Computed values

[HSE06 band edges on the r2SCAN+rVV10 line-up] a shorted capacitor of polar (Pca21) Hf0.5Zr0.5O2 (001) between Mo(110) electrodes, 8 cation planes thick, ordered alloy, at +1% biaxial strain, bcc Mo strained to fit the film, abrupt single-domain model, polarization counted from cubic fluorite (remark: this method missed its lab check): electron barrier (interface that the polarization points away from) = 2.00 eV, electron barrier (interface that the polarization points toward) = 1.61 eV, hole barrier (interface that the polarization points away from) = 3.76 eV, hole barrier (interface that the polarization points toward) = 4.15 eV